Computed values

Compound  System  Functional  Remark  Average a-axis dynamical effective charge of oxygen [e]  ⟨Z*_bb⟩ of O [e]  Site-averaged BEC of O along c [e]
perovskite-type BaZrO₃  (110) film at +2% biaxial strain, space group Ibam, pseudocubic axes a ≤ b  PBEsol on r²SCAN+rVV10 geometries  not checked against measurements  -2.97  -2.97  -2.91
Ti-site co-substituted CaTiO₃ perovskite (1 Y + 1 Ta, 8-f.u. cell)  lowest arrangement found, stress-free, space group P1, pseudocubic axes a ≤ b ≤ c  PBEsol on r²SCAN+rVV10 geometries  not checked against measurements  -2.91  -2.91  -2.79
perovskite-type NaTaO₃  (001) film at -1% biaxial strain, space group Pnma, pseudocubic axes a ≤ b  PBEsol on r²SCAN+rVV10 geometries  not checked against measurements  -3.12  -3.12  -3.12
rutile TiO₂ with 1 Ti replaced by Mg and 1 oxygen vacancy in a supercell of 8 formula units  lowest arrangement found, (001) film at -2% biaxial strain, space group Cm, the ideal rutile cell's axes a ≤ b  PBEsol on r²SCAN+rVV10 geometries  not checked against measurements  -2.81  -2.81  -3.15
RP-phase Sr₂HfO₄  (001) film at 0% biaxial strain, space group P42/ncm, the ideal Ruddlesden-Popper cell's axes a ≤ b  PBEsol on r²SCAN+rVV10 geometries  not checked against measurements  -2.60  -2.60  -2.55
perovskite-type BaTiO₃  (110) film at -2% biaxial strain, space group Amm2, pseudocubic axes a ≤ b  PBEsol on r²SCAN+rVV10 geometries  not checked against measurements  -3.01  -3.01  -3.26
rutile TiO2 with 2 Y for Ti and 1 O vacancy in 8 formula units  lowest arrangement found, (110) film at 0% biaxial strain, space group Imm2, the ideal rutile cell's axes a ≤ b  PBEsol on r²SCAN+rVV10 geometries  not checked against measurements; for one orientation of the dopants  -2.60  -2.60  -2.99
(001)-oriented TiO₂/ZrO₂ superlattice in the rutile structure  2 and 1 cation planes in turn, stress-free, space group C2/c, the ideal rutile cell's axes a ≤ b  PBEsol on r²SCAN+rVV10 geometries  not checked against measurements; the rutile cell can't hold a distortion that may lower it; its symmetry isn't settled  -3.01  -3.01  -3.56
Ruddlesden-Popper phase Sr₃Ti₂O₇ with 2 La-for-Sr and 2 Na-for-Sr substitutions per 2 formula units  lowest arrangement found, stress-free, space group Cc, the ideal Ruddlesden-Popper cell's axes a ≤ b  PBEsol on r²SCAN+rVV10 geometries  not checked against measurements  -2.92  -2.92  -2.51
perovskite-type KNbO₃  stress-free, space group R3m, pseudocubic axes a ≤ b ≤ c  PBEsol on r²SCAN+rVV10 geometries  not checked against measurements; one mode may be slightly unstable  -3.05  -3.05  -3.05
rocksalt-structured MgO/BeO superlattice with (111) interfaces  5 and 1 cation planes in turn, stress-free, space group C2/m, pseudocubic axes a ≤ b ≤ c  PBEsol on r²SCAN+rVV10 geometries  not checked against measurements  -1.95  -1.95  -1.91
(110)-oriented TiO₂/ZrO₂ superlattice in the rutile structure  2 and 2 cation planes in turn, stress-free, space group P-1, the ideal rutile cell's axes a ≤ b  PBEsol on r²SCAN+rVV10 geometries  not checked against measurements  -2.74  -2.72  -3.26
RP-phase Sr₂TiO₄  (001) film at +1% biaxial strain, space group I4/mmm, the ideal Ruddlesden-Popper cell's axes a ≤ b  PBEsol on r²SCAN+rVV10 geometries  not checked against measurements  -2.91  -2.91  -2.67
perovskite SrHfO3 with 1 Sr vacancy and 1 O vacancy in 8 formula units  lowest arrangement found, stress-free, space group Pm, pseudocubic axes a ≤ b ≤ c  PBEsol on r²SCAN+rVV10 geometries  not checked against measurements  -2.72  -2.74  -2.56
NaCl-type MgO with 2 Ca substituted for Mg per 16 formula units  one quasi-random cell, stress-free, space group Fmmm, pseudocubic axes a ≤ b ≤ c  PBEsol on r²SCAN+rVV10 geometries  not checked against measurements  -2.03  -2.03  -2.03
rutile TiO₂ with 2 Ti replaced by Al and 1 oxygen vacancy in a supercell of 12 formula units  lowest arrangement found, stress-free, space group Pm, the ideal rutile cell's axes a ≤ b  PBEsol on r²SCAN+rVV10 geometries  not checked against measurements  -2.73  -2.73  -3.35